Relaxed structures from a DFT study of interstitial Zn at the 90° Shockley partial in Si (Fd-3m)

They can include metastable forms and reference structures, such as a clean host or a free molecule. Learned potentials proposed many of the starting structures, and made any amorphous part.

The host after the guest has left (Si576), relaxed in r2SCAN:
576
Lattice="18.8433 -18.9121 -0.0004 21.0148 18.9121 -0.0003 0 0 15.3992" pbc="T T T"
Si 16.482 -15.406 0.028
Si 16.412 -13.04 0.013
Si 23.079 -12.984 0.039
Si 18.635 -12.233 0.019
Si 25.253 -12.14 0.044
Si 11.918 -9.871 0.013
Si 25.24 -9.799 0.009
Si 7.473 -6.649 0.037
Si 9.706 -5.791 0.035
Si 29.745 -3.609 0.021
Si 35.273 2.656 0.008
Si 30.652 5.87 0.045
Si 32.911 6.635 0.014
Si 26.244 9.067 0.005
Si 15.206 9.801 0.008
Si 28.483 9.868 0.027
Si 21.764 12.195 0.017
Si 17.384 12.911 0.004
Si 23.975 12.995 0.028
Si 17.328 15.239 0.016
Si 19.462 16.131 0.02
Si 20.996 -16.155 0.065
Si 9.699 -3.374 0.056
Si 31.95 -2.9 0.135
Si 5.074 -2.747 0.082
Si 2.479 0.399 0.136
Si 8.635 2.899 0.125
Si 30.579 3.495 0.073
Si 4.329 3.573 0.083
Si 15.194 12.127 0.061
Si 23.882 15.353 0.053
Si 4.736 -0.393 0.229
Si 9.088 0.621 0.517
Si 32.317 -0.626 0.597
Si 11.354 0.626 1.424
Si 34.544 -0.599 1.649
Si 15.739 -0.407 1.709
Si 13.15 -3.484 1.824
Si 15.45 -2.754 1.833
Si 22.352 -0.395 1.834
Si 18.001 0.378 1.786
Si 24.582 0.418 1.839
Si 18.271 2.727 1.841
Si 11.762 2.909 1.79
Si 13.978 3.59 1.819
Si 19.761 -13.012 1.947
Si 15.248 -12.285 1.931
Si 15.259 -9.895 1.912
Si 21.942 -9.849 1.924
Si 28.517 -9.793 1.892
Si 17.496 -9.095 1.911
Si 10.805 -9.037 1.942
Si 24.141 -9.029 1.927
Si 30.741 -6.786 1.906
Si 17.545 -6.724 1.882
Si 24.177 -6.68 1.904
Si 10.827 -6.63 1.947
Si 13.084 -5.866 1.874
Si 19.781 -5.924 1.887
Si 26.387 -5.89 1.899
Si 19.893 -3.562 1.86
Si 26.477 -3.542 1.894
Si 35.054 -2.878 1.913
Si 28.691 -2.782 1.926
Si 22.127 -2.75 1.87
Si 28.86 -0.416 1.868
Si 38.924 0.371 1.948
Si 24.912 2.762 1.893
Si 34.018 3.362 1.937
Si 20.505 3.533 1.863
Si 27.191 3.534 1.927
Si 34.021 5.783 1.932
Si 14.041 5.93 1.862
Si 20.621 5.891 1.888
Si 27.294 5.901 1.929
Si 16.253 6.679 1.887
Si 22.85 6.693 1.902
Si 9.676 6.803 1.874
Si 16.285 9.018 1.927
Si 22.895 9.055 1.921
Si 11.899 9.81 1.893
Si 18.484 9.817 1.921
Si 25.123 9.851 1.933
Si 18.461 12.165 1.945
Si 20.648 12.986 1.941
Si 17.647 -16.175 1.95
Si 19.852 -15.369 1.972
Si 21.963 -12.206 1.955
Si 32.932 -6.029 1.998
Si 6.321 -5.883 1.968
Si 6.252 -3.512 1.995
Si 8.473 -2.65 2.015
Si 1.356 -0.414 2.021
Si 31.664 2.644 2.017
Si 5.429 2.769 2.016
Si 7.556 3.664 2.036
Si 7.498 5.996 1.973
Si 29.552 6.664 1.98
Si 29.589 9.056 1.963
Si 25.11 12.219 1.95
Si 20.551 15.343 1.959
Si 22.739 16.146 1.978
Si 32.904 -3.708 2.079
Si 5.81 0.423 2.172
Si 31.052 0.34 2.284
Si 8.088 -0.312 2.374
Si 12.373 -0.309 3.422
Si 14.666 0.396 3.61
Si 12.03 -2.652 3.74
Si 19.059 -0.416 3.732
Si 35.427 0.308 3.748
Si 14.983 2.742 3.738
Si 10.762 3.761 3.741
Si 18.617 -9.872 3.84
Si 14.155 -9.072 3.834
Si 20.835 -9.07 3.844
Si 27.417 -9.045 3.819
Si 14.194 -6.687 3.803
Si 20.874 -6.71 3.817
Si 27.426 -6.725 3.82
Si 29.645 -6.046 3.821
Si 16.448 -5.92 3.802
Si 23.088 -5.902 3.824
Si 29.657 -3.739 3.831
Si 16.55 -3.556 3.767
Si 23.188 -3.548 3.802
Si 18.812 -2.769 3.783
Si 25.403 -2.751 3.809
Si 25.575 -0.396 3.783
Si 37.79 -0.431 3.846
Si 21.302 0.398 3.767
Si 27.782 0.373 3.756
Si 21.578 2.748 3.796
Si 35.264 2.686 3.848
Si 17.208 3.518 3.771
Si 23.828 3.554 3.821
Si 17.317 5.872 3.807
Si 23.948 5.915 3.833
Si 10.769 6.066 3.788
Si 12.988 6.739 3.793
Si 19.532 6.673 3.817
Si 19.576 9.028 3.84
Si 12.996 9.06 3.82
Si 21.785 9.839 3.847
Si 20.984 -16.16 3.901
Si 16.48 -15.405 3.864
Si 16.41 -13.037 3.856
Si 23.068 -12.996 3.884
Si 18.632 -12.236 3.864
Si 25.242 -12.158 3.891
Si 11.917 -9.875 3.861
Si 25.219 -9.824 3.855
Si 7.475 -6.646 3.892
Si 9.709 -5.792 3.885
Si 9.702 -3.375 3.905
Si 5.075 -2.746 3.925
Si 2.462 0.395 3.942
Si 28.283 2.7 3.861
Si 4.319 3.564 3.925
Si 30.665 5.824 3.919
Si 32.916 6.63 3.867
Si 26.194 6.702 3.855
Si 26.242 9.075 3.863
Si 15.202 9.806 3.857
Si 28.483 9.873 3.888
Si 15.181 12.134 3.909
Si 21.764 12.199 3.862
Si 17.35 12.97 3.863
Si 23.974 12.997 3.875
Si 17.263 15.323 3.886
Si 23.883 15.356 3.896
Si 19.425 16.148 3.878
Si 31.783 -2.866 3.997
Si 8.636 2.9 3.974
Si 30.617 3.422 3.972
Si 4.727 -0.393 4.054
Si 9.093 0.622 4.364
Si 31.162 -0.619 4.455
Si 11.356 0.627 5.274
Si 28.966 -0.638 5.472
Si 15.737 -0.407 5.567
Si 11.762 2.911 5.641
Si 28.515 -9.791 5.743
Si 17.557 -6.708 5.734
Si 13.086 -5.867 5.724
Si 19.791 -5.915 5.741
Si 26.36 -5.941 5.746
Si 19.9 -3.556 5.716
Si 26.411 -3.609 5.737
Si 13.151 -3.484 5.675
Si 28.617 -2.928 5.737
Si 15.451 -2.754 5.686
Si 22.135 -2.748 5.73
Si 22.357 -0.395 5.708
Si 17.998 0.377 5.654
Si 24.588 0.417 5.723
Si 18.267 2.725 5.697
Si 24.922 2.761 5.75
Si 20.5 3.531 5.722
Si 13.976 3.594 5.671
Si 14.039 5.934 5.716
Si 20.62 5.887 5.74
Si 16.252 6.68 5.734
Si 9.675 6.804 5.725
Si 11.899 9.814 5.746
Si 17.656 -16.165 5.79
Si 19.859 -15.366 5.816
Si 13.07 -13.039 5.79
Si 19.763 -13.01 5.793
Si 15.298 -12.232 5.783
Si 21.963 -12.211 5.803
Si 15.284 -9.859 5.762
Si 21.934 -9.857 5.774
Si 17.517 -9.072 5.762
Si 10.81 -9.038 5.793
Si 24.13 -9.048 5.777
Si 30.738 -6.781 5.756
Si 24.155 -6.707 5.754
Si 10.829 -6.631 5.798
Si 32.921 -5.988 5.825
Si 6.32 -5.876 5.816
Si 6.254 -3.507 5.84
Si 34.998 -2.782 5.812
Si 1.382 -0.408 5.837
Si 34.565 -0.441 5.837
Si 38.967 0.385 5.752
Si 27.209 3.527 5.781
Si 34.149 3.498 5.798
Si 27.304 5.896 5.781
Si 7.496 5.996 5.823
Si 29.566 6.65 5.836
Si 22.846 6.697 5.758
Si 16.285 9.019 5.77
Si 29.596 9.048 5.815
Si 22.895 9.058 5.771
Si 18.481 9.827 5.761
Si 25.121 9.858 5.787
Si 18.458 12.179 5.776
Si 25.11 12.225 5.799
Si 20.649 12.991 5.783
Si 20.554 15.349 5.796
Si 22.744 16.149 5.816
Si 32.866 -3.652 5.896
Si 8.475 -2.648 5.861
Si 31.919 2.663 5.88
Si 5.423 2.77 5.861
Si 7.552 3.665 5.883
Si 5.804 0.424 6.004
Si 8.084 -0.31 6.215
Si 32.301 0.326 6.241
Si 12.367 -0.309 7.273
Si 28.056 0.322 7.472
Si 14.658 0.397 7.462
Si 16.555 -3.552 7.621
Si 18.818 -2.766 7.64
Si 12.028 -2.653 7.59
Si 19.073 -0.414 7.597
Si 25.76 -0.396 7.573
Si 21.325 0.395 7.641
Si 35.782 0.408 7.642
Si 14.979 2.742 7.589
Si 21.584 2.746 7.65
Si 17.203 3.52 7.622
Si 10.759 3.764 7.591
Si 10.768 6.071 7.64
Si 12.986 6.75 7.647
Si 16.548 -15.358 7.727
Si 16.449 -12.999 7.711
Si 23.07 -12.992 7.736
Si 18.663 -12.21 7.718
Si 25.244 -12.154 7.742
Si 11.926 -9.861 7.716
Si 18.635 -9.85 7.693
Si 25.223 -9.82 7.707
Si 14.166 -9.062 7.687
Si 20.851 -9.054 7.697
Si 27.421 -9.04 7.674
Si 14.199 -6.68 7.655
Si 20.89 -6.696 7.672
Si 27.435 -6.719 7.674
Si 7.474 -6.642 7.737
Si 29.655 -6.036 7.68
Si 16.454 -5.915 7.655
Si 23.106 -5.89 7.679
Si 9.709 -5.791 7.734
Si 29.667 -3.729 7.676
Si 23.214 -3.534 7.66
Si 25.438 -2.74 7.661
Si 38.008 -0.407 7.717
Si 28.38 2.674 7.661
Si 35.354 2.751 7.719
Si 23.835 3.55 7.672
Si 17.314 5.874 7.655
Si 23.95 5.912 7.683
Si 32.943 6.65 7.723
Si 19.529 6.675 7.662
Si 26.197 6.699 7.701
Si 19.577 9.028 7.678
Si 12.994 9.075 7.677
Si 26.244 9.074 7.711
Si 15.202 9.817 7.693
Si 21.784 9.842 7.693
Si 28.483 9.877 7.731
Si 15.188 12.149 7.728
Si 21.767 12.201 7.704
Si 17.365 12.97 7.699
Si 23.975 13.002 7.721
Si 17.287 15.321 7.708
Si 23.888 15.361 7.739
Si 19.454 16.144 7.722
Si 20.987 -16.155 7.751
Si 9.701 -3.374 7.754
Si 5.079 -2.741 7.77
Si 2.479 0.401 7.775
Si 8.632 2.903 7.823
Si 30.721 3.38 7.792
Si 4.322 3.567 7.775
Si 30.706 5.799 7.756
Si 31.811 -2.888 7.855
Si 4.737 -0.388 7.894
Si 9.084 0.624 8.212
Si 31.401 -0.612 8.323
Si 11.348 0.627 9.123
Si 29.156 -0.572 9.315
Si 15.731 -0.407 9.416
Si 13.149 -3.483 9.526
Si 15.449 -2.753 9.536
Si 22.459 -0.394 9.548
Si 17.99 0.38 9.501
Si 24.748 0.396 9.546
Si 18.266 2.728 9.546
Si 11.758 2.91 9.49
Si 13.972 3.594 9.521
Si 13.097 -13.022 9.647
Si 15.32 -12.215 9.638
Si 15.295 -9.846 9.616
Si 21.95 -9.841 9.628
Si 28.522 -9.779 9.598
Si 17.527 -9.061 9.615
Si 10.811 -9.032 9.644
Si 24.148 -9.027 9.63
Si 17.566 -6.699 9.586
Si 24.185 -6.682 9.608
Si 30.75 -6.745 9.623
Si 10.828 -6.627 9.649
Si 13.086 -5.864 9.576
Si 19.802 -5.906 9.594
Si 26.394 -5.902 9.601
Si 26.478 -3.564 9.591
Si 19.916 -3.548 9.569
Si 28.697 -2.851 9.589
Si 35.062 -2.789 9.633
Si 22.159 -2.74 9.584
Si 34.841 -0.415 9.589
Si 39.095 0.41 9.632
Si 24.962 2.751 9.58
Si 20.498 3.536 9.568
Si 27.251 3.496 9.584
Si 14.037 5.935 9.565
Si 20.618 5.892 9.587
Si 27.32 5.876 9.61
Si 16.249 6.684 9.58
Si 22.845 6.699 9.603
Si 9.678 6.813 9.579
Si 16.284 9.024 9.61
Si 22.894 9.06 9.618
Si 29.598 9.051 9.65
Si 11.901 9.842 9.607
Si 18.487 9.812 9.601
Si 25.12 9.86 9.632
Si 18.474 12.157 9.605
Si 25.109 12.227 9.646
Si 20.66 12.983 9.63
Si 20.577 15.338 9.639
Si 17.687 -16.152 9.661
Si 19.882 -15.352 9.678
Si 19.779 -12.996 9.651
Si 21.978 -12.196 9.658
Si 32.955 -6.008 9.666
Si 6.318 -5.874 9.663
Si 32.936 -3.684 9.728
Si 6.252 -3.504 9.69
Si 8.472 -2.647 9.711
Si 1.464 -0.4 9.705
Si 31.987 2.665 9.741
Si 5.424 2.774 9.713
Si 34.198 3.518 9.663
Si 7.553 3.669 9.736
Si 7.499 6.003 9.675
Si 29.575 6.652 9.654
Si 22.763 16.149 9.667
Si 5.8 0.426 9.857
Si 32.655 0.365 10.014
Si 8.08 -0.309 10.065
Si 12.361 -0.308 11.122
Si 14.653 0.397 11.31
Si 12.024 -2.652 11.44
Si 19.085 -0.413 11.425
Si 28.258 0.34 11.402
Si 14.979 2.742 11.436
Si 10.758 3.763 11.441
Si 18.637 -9.851 11.545
Si 14.164 -9.061 11.538
Si 20.855 -9.05 11.549
Si 27.446 -8.995 11.526
Si 14.198 -6.679 11.506
Si 20.9 -6.69 11.523
Si 27.484 -6.659 11.53
Si 16.453 -5.914 11.504
Si 23.121 -5.878 11.53
Si 29.702 -5.913 11.545
Si 16.555 -3.551 11.468
Si 23.245 -3.521 11.511
Si 18.818 -2.763 11.483
Si 25.482 -2.724 11.518
Si 25.892 -0.392 11.454
Si 21.345 0.396 11.451
Si 35.913 0.376 11.484
Si 21.593 2.749 11.486
Si 28.385 2.704 11.504
Si 17.201 3.525 11.469
Si 23.848 3.547 11.498
Si 17.312 5.88 11.503
Si 23.954 5.91 11.521
Si 10.768 6.069 11.49
Si 12.985 6.749 11.496
Si 19.529 6.676 11.511
Si 26.202 6.692 11.529
Si 19.577 9.029 11.529
Si 12.996 9.073 11.526
Si 15.208 9.805 11.543
Si 21.786 9.839 11.544
Si 17.39 12.926 11.531
Si 17.335 15.26 11.517
Si 21 -16.149 11.613
Si 16.54 -15.369 11.593
Si 16.445 -13.008 11.569
Si 23.083 -12.978 11.59
Si 18.661 -12.212 11.573
Si 25.257 -12.134 11.595
Si 11.926 -9.858 11.567
Si 25.246 -9.792 11.559
Si 7.471 -6.643 11.584
Si 9.706 -5.789 11.584
Si 29.763 -3.565 11.559
Si 9.697 -3.373 11.605
Si 5.08 -2.743 11.626
Si 38.11 -0.414 11.565
Si 35.351 2.703 11.591
Si 30.687 3.431 11.598
Si 4.333 3.577 11.632
Si 30.699 5.832 11.577
Si 32.939 6.654 11.567
Si 26.244 9.07 11.551
Si 28.481 9.876 11.571
Si 15.203 12.131 11.581
Si 21.769 12.196 11.557
Si 23.977 12.998 11.574
Si 23.89 15.356 11.595
Si 19.484 16.131 11.566
Si 31.981 -2.857 11.697
Si 2.505 0.407 11.66
Si 8.631 2.902 11.674
Si 4.752 -0.387 11.763
Si 9.076 0.622 12.066
Si 32.573 -0.617 12.166
Si 11.345 0.626 12.974
Si 34.751 -0.643 13.204
Si 15.736 -0.406 13.257
Si 17.997 0.381 13.334
Si 11.758 2.908 13.34
Si 28.521 -9.781 13.445
Si 17.554 -6.715 13.434
Si 13.084 -5.864 13.425
Si 19.792 -5.916 13.439
Si 19.91 -3.554 13.411
Si 13.148 -3.482 13.375
Si 15.448 -2.752 13.383
Si 22.151 -2.742 13.422
Si 22.434 -0.393 13.368
Si 24.709 0.403 13.355
Si 18.27 2.73 13.39
Si 24.945 2.756 13.42
Si 20.505 3.536 13.41
Si 27.226 3.518 13.424
Si 13.974 3.59 13.369
Si 14.04 5.93 13.411
Si 20.62 5.893 13.435
Si 16.25 6.684 13.434
Si 22.85 6.695 13.448
Si 9.677 6.812 13.427
Si 17.683 -16.162 13.519
Si 19.879 -15.353 13.533
Si 19.779 -12.998 13.503
Si 15.269 -12.267 13.485
Si 21.979 -12.192 13.509
Si 15.27 -9.882 13.465
Si 21.956 -9.835 13.478
Si 17.507 -9.084 13.464
Si 10.807 -9.032 13.492
Si 24.157 -9.012 13.48
Si 24.203 -6.663 13.458
Si 30.747 -6.747 13.468
Si 10.826 -6.627 13.498
Si 32.96 -6.056 13.529
Si 6.318 -5.88 13.516
Si 26.416 -5.864 13.455
Si 6.249 -3.509 13.545
Si 26.527 -3.514 13.455
Si 35.135 -2.933 13.462
Si 28.755 -2.748 13.492
Si 29.134 -0.408 13.499
Si 39.089 0.4 13.518
Si 34.069 3.397 13.501
Si 34.046 5.808 13.489
Si 27.308 5.891 13.452
Si 7.5 6.002 13.525
Si 29.562 6.664 13.492
Si 16.284 9.025 13.469
Si 22.894 9.057 13.468
Si 29.592 9.057 13.494
Si 11.897 9.84 13.45
Si 18.488 9.81 13.457
Si 25.122 9.852 13.48
Si 18.474 12.154 13.467
Si 25.108 12.221 13.499
Si 20.661 12.976 13.487
Si 20.573 15.329 13.499
Si 22.758 16.144 13.524
Si 32.977 -3.749 13.596
Si 8.47 -2.648 13.565
Si 1.46 -0.406 13.58
Si 31.743 2.662 13.593
Si 5.428 2.773 13.568
Si 7.555 3.668 13.588
Si 5.799 0.424 13.727
Si 8.079 -0.31 13.925
Si 31.402 0.328 13.922
Si 12.368 -0.309 14.97
Si 35.643 0.304 15.215
Si 14.661 0.397 15.156
Si 16.551 -3.555 15.314
Si 18.813 -2.766 15.327
Si 12.027 -2.652 15.29
Si 19.074 -0.414 15.265
Si 25.677 -0.381 15.33
Si 21.327 0.397 15.285
Si 27.914 0.408 15.313
Si 14.983 2.741 15.285
Si 21.588 2.748 15.334
Si 17.207 3.523 15.317
Si 23.842 3.548 15.349
Si 10.761 3.76 15.29
Si 10.769 6.066 15.337
Si 12.988 6.741 15.34
Si 18.621 -9.869 15.392
Si 14.154 -9.072 15.385
Si 20.84 -9.063 15.395
Si 27.439 -9.008 15.374
Si 14.194 -6.687 15.353
Si 20.885 -6.704 15.368
Si 27.47 -6.675 15.379
Si 16.448 -5.92 15.351
Si 23.103 -5.889 15.374
Si 29.687 -5.948 15.395
Si 23.215 -3.535 15.354
Si 25.439 -2.73 15.363
Si 37.928 -0.43 15.36
Si 28.281 2.747 15.388
Si 17.315 5.877 15.354
Si 23.953 5.91 15.372
Si 19.531 6.677 15.364
Si 26.201 6.69 15.387
Si 19.575 9.033 15.388
Si 12.997 9.063 15.366
Si 21.786 9.837 15.397
